DFT results

Within transition-state theory on r2SCAN+rVV10, the reaction Mo(PhEt)2 → Mo(PhEt)* + PhEt (Mo(PhEt)2 = bis(ethylbenzene)molybdenum) at a full inhibitor layer of acetylacetone (enol) (bound by Hacac + NH2* → C5H7O2* + NH3; 3.4 per nm²) on amorphous Si$_3$N$_4$ surface with 4.3 NH$_2$ nm⁻² and 4.3 NH nm⁻² (cell footprint 1.16 nm², gas pressure set to 10 Pa) (remark: not checked against measurements; from a constrained structure, not a true saddle; its edge-sharing tetrahedra may be unusually reactive; one patch of a glass that a learned potential made; the final products' energy is unknown; the slab has a lower form; with estimated vibrations) is found to have a log10(r$_{net}$ / s⁻¹) per site at 150 °C, competing reactions neglected of -90.7, a log10(r$_{net}$ / s⁻¹) per site at 250 °C, competing reactions neglected of -74.1 and a log10(r$_{net}$ / s⁻¹) per site at 350 °C, competing reactions neglected of -62.7.
Within PBE0-D3(BJ)//ωB97X-D3(BJ), the gas-phase reaction e + C$_2$H$_3$ → CH⁺ + CH$_2$ + 2e (parent molecule: vinyl radical) (remark: not checked against measurements) is found to have a minimum energy thermochemically required for the reaction at 0 K of 18.16 eV.
Within GGA-PBEsol, a single Al adatom on the Ca-terminated (111) surface of C15-Al$_2$Ca (lowest-energy displacement pattern found for the top atoms in the termination's own unit cell) (remark: the same calculation in r2SCAN missed its lab check on pure metals' adatoms; this form of the face wouldn't be stable in equilibrium) is found to have an E$_m$ of 0.58 eV and an E$_f$ + E$_m$, stoichiometric, 300 °C of 1.70 eV.
Within PW6B95-D3(BJ)//ωB97X-D3(BJ), the product complex of the gas-phase reaction RuCp2 + SiH(OSiH3)3 → RuHCp + Si(OSiH3)3(cyclo[CHCHCHCHCH]) (singlet; second reactant: a molecular model of a hydride; surface modeled: silica) (remark: not checked against measurements) is found to have a relative enthalpy at 298 K (vs. separated reactants) of 59.1 kJ/mol.
Within transition-state theory on RPBE//r2SCAN+rVV10, the etch step *IrF2 + *F → IrF3(g) (the Ir is an adatom, and takes F from the terrace) on Ir(111) + 1.0 F nm⁻² (terrace) (lateral cell area of 1.02 nm²) (remark: not checked against measurements; a higher saddle may lie on the way; the products lie above the transition state; the saddle may be that of another motion) is found to have a log10 of the barrier-crossing rate constant in s⁻¹ at 25 °C of 9.3, a log10 of the barrier-crossing rate constant in s⁻¹ at 250 °C of 10.6 and a log10 of the barrier-crossing rate constant in s⁻¹ at 600 °C of 11.3.
A vacancy–hafnium defect pair ($\mathrm{V_{O}}$–$\mathrm{Hf_{Si}}$) in alpha-quartz silica (charge +1, spin 1/2, about C1 symmetry, nucleus: Si with 3 O at 1.58 to 1.59 Å, with the most spin) was studied in r2SCAN on HSE06 geometries (remark: this charge is never the stable one), where its net unpaired spin inside the atomic Voronoi polyhedron equals 0.430 electrons.
SiH3(NMe2) adsorbed on hydroxylated monoclinic HfO2(001), with 7.6 bridging OH per nm² (non-dissociative adsorption, θ = 0.95 nm⁻²) was studied in r2SCAN+rVV10 (remark: partly dissociated, with a bond stretched by over 18%), where its adsorbate charge state from Bader charge analysis (net charge, electron gain negative) equals 0.12 e and its change in vacuum level on adsorption equals 0.10 eV.
An antimony-for-calcium substitution ($\mathrm{Sb_{Ca}}$) in fluorite calcium fluoride (under the most favourable growth conditions for the dopant, Δμ_Sb = 0 eV and Δμ_Ca = -6.09 eV relative to the elemental phases) was studied in r2SCAN with HSE06 band edges (remark: an unsure finite-size correction; not checked against measurements), where its charge-state -3 formation energy (E$_F$ at the VB maximum) equals 24.58 eV.
The reaction Mo(C6H6)2 → C12H11Mo* + H* (by C-H scission, on the surface's metal atoms) at a full inhibitor layer of aniline (bound by aniline → C6H6N* + ½ H2; 4.5 per nm²) on pristine TiN(100) (lateral cell area: 1.78 nm²) was studied in r2SCAN+rVV10 (remark: not checked against measurements; a spectator ligand has slipped on or left its metal; a structure isn't fully relaxed), where its transition-state energy referenced to the reactants at infinite separation equals 3.58 eV and its ΔE$_{TS}$, inhibited minus uninhibited surface, each at its best site equals 3.26 eV.
layer-ordered wurtzite AlN with Sc on 41.7% of cation sites, filling one basal plane after the next adjacent one (Al$_{28}$Sc$_{20}$N$_{48}$ periodic cell, no epitaxial constraint, relaxed lattice) was studied in DFT-LDA (remark: the same calculation in r2SCAN+rVV10 missed its lab check), where its ε$_∞$ perpendicular to c equals 5.65 and its high-frequency dielectric constant parallel to the c axis equals 5.69.
Within harmonic transition-state theory on RPBE//rev-vdW-DF2, the reaction Al(C2H5)(hfac)* → Al(C2H5)* + hfac* on Al-terminated θ-CuAl2(001) (hfac: hexafluoroacetylacetonate) (remark: no saddle was found on the path) is found to have a log10 of the forward rate constant in s⁻¹ at 200 °C of 2.0, a log10 of the forward rate constant in s⁻¹ at 300 °C of 4.2 and a log10 of the forward rate constant in s⁻¹ at 400 °C of 5.8.
An O atom (bonded to 2 In and 2 Ga; 3.58 Å from the defect) at an O vacancy (charge 0; the missing O was bonded to 3 In and 1 Ga; nearest metals Ga at 1.7 Å, In at 2.0 Å, In at 2.5 Å, In at 2.7 Å and In at 3.2 Å) in amorphous ternary oxide containing indium and gallium in a mole ratio of 1 to 1 was studied in LAK on r2SCAN geometries (remark: such values missed their lab check; a learned potential made the glass; it may ionize in a larger cell), where its ¹⁷O quadrupole coupling constant (C_Q) equals 1.87 MHz.
Within optB88-vdW//rev-vdW-DF2, the elementary step RuF5* + Zn* → RuF4* + ZnF* on Ru(0001) (remark: the same calculation in rev-vdW-DF2 missed its lab check; the saddle is only one stage's, and another may be higher; DFT didn't follow the whole path) is found to have a ΔE‡ from the separately adsorbed reactants of 0.06 eV.
Within CCSD(T)//PBE0-D3(BJ), the gas-phase reaction Mg(OMe)2 → MgH(OMe) + HCHO (remark: not checked against measurements) is found to have a molar enthalpy of reaction, Δ_rH_m, at 298 K of 194.2 kJ/mol.
A surface O atom (bonded to H and 2 Ti; donating an H bond to Br; level with the adsorbate-free surface's top heavy atom) beside reacted HBr (split into Br (on Ti) and H (on O)) on clean anatase TiO$_2$(101) (surface concentration Γ = 0.86 nm⁻²) was studied in r2SCAN on r2SCAN+rVV10 geometries (remark: other products may be lower), where its ground-state QTAIM charge of O equals -1.25 e and its net Bader charge of the core-ionized oxygen atom, core-hole charge included equals -0.80 e.
Within optB88-vdW//rev-vdW-DF2, Rh(C$_2$H$_4$)* on the Si-terminated RhSi(011) surface (MnP structure type, axes b < a < c) (remark: the same calculation in rev-vdW-DF2 missed its lab check) is found to have an E$_f$ [reference phases: Rh(s), CH$_4$(g), H$_2$(g)] of 1.42 eV.
Within rev-vdW-DF2, gaseous Zn2(C9H18NS2)4 (C9H18NS2 has SMILES CCCCN(CCCC)C(=S)[S-]) (from the crystal with space group P21/c, 4 formula units per primitive cell, an ordered model of a disordered crystal) is found to have a molecular dipole moment of 1.81 D and a Zn-S bond length (avg.) of 2.422 angstrom.
Within DD-PBE0, interstitial H in a non-crystalline In-Ga-Zn mixed oxide (In:Ga:Zn = 1:3:6 by moles of metal) (sample #5 (154 atoms), Fermi level at the CBM, relative to ½H$_2$) (remark: a learned potential made the glass; the activation energy is too high, to judge by measurements; the highest saddle's energy is only estimated) is found to have an E$_f$ + E$_m$ (lowest formation energy, long-range migration barrier), q = +1 of 0.89 eV.
CaCuIn$_2$ (space group No. 63) (at the r2SCAN equilibrium geometry, lattice constants ordered a < c < b) was studied in r²SCAN, where its average Fermi velocity equals 8.26 ×10⁵ m/s.
An O atom (bonded to 1 In, 1 Ga and 1 Zn; 2.83 Å from the defect) at an O vacancy holding one H (charge +1; as H on metal; the missing O was bonded to 2 Ga and 1 Zn; nearest metals Zn at 2.2 Å, Ga at 2.2 Å, Ga at 2.4 Å, Zn at 2.8 Å and Ga at 3.2 Å) in InGaZnO$_4$ in the amorphous state was studied in LAK on r2SCAN geometries (remark: such values missed their lab check; a learned potential made the glass), where its ¹⁷O quadrupole coupling constant (C_Q) equals 4.88 MHz.
Within r²SCAN, an O atom (bonded to 1 In, 1 Ga and 1 Zn; 3.19 Å from the defect) at an O vacancy holding one H (charge +1; as H on metal; the missing O was bonded to 1 In, 2 Ga and 1 Zn; nearest metals Ga at 1.8 Å, Ga at 2.1 Å, In at 2.2 Å, Zn at 2.4 Å and Zn at 3.6 Å) in amorphous 1:2:1 indium-gallium-zinc oxide (remark: such values missed their lab check; a learned potential made the glass) is found to have a ¹⁷O quadrupole coupling constant (C_Q) of 4.40 MHz and an electric field gradient asymmetry parameter of 0.78.
The reaction Si-H* + MoO2Cl2 → Si-MoO2Cl* + HCl (ligand exchange on a hydrogen-ended surface) on Si(110) surface with every top-layer Si atom singly H-terminated (1.25 nm² slab cell) was studied in rev-vdW-DF2//r2SCAN+rVV10 (remark: not checked against measurements), where its E$_a$ (relative to the adsorbed state) equals 1.78 eV, its apparent barrier referenced to separated reactants equals 1.46 eV, its E$_a$,rev (from adsorbed products) equals 0.85 eV and its overall kinetic barrier for reaction and desorption (largest cumulative climb between any state and a later one) equals 1.78 eV.
Within DFT-LDA, tetragonal P42/nmc HfO$_2$ with Ca and Mo substituting 6.25% and 6.25% of the cations, respectively (zero stress, one Hf$_{28}$Ca$_2$Mo$_2$O$_{64}$ special quasirandom structure (SQS)) (remark: not checked against measurements; the tetragonal cell is distorted, and is tetragonal only on average) is found to have a shortest pseudocubic lattice parameter of 5.030 angstrom, a second-longest pseudocubic lattice parameter of 5.052 angstrom and a pseudocubic long-axis length of 5.106 angstrom.
Within r²SCAN, interstitial oxygen ($\mathrm{O_{i}}$) diffusion in Ti$_2$AlC (space group No. 194) (at the highest saddle for diffusion in three dimensions, O next to 1 Al and 3 Ti, host C displaced off the lattice sites) (remark: rough, from a coarse k-mesh) is found to have a V$_{rel}$ of 8.2 Å^3.